DFT results

* ScCuMn2S4 [P4/mmm]: DFT-PBE E<sub>form</sub> -0.53 eV/atom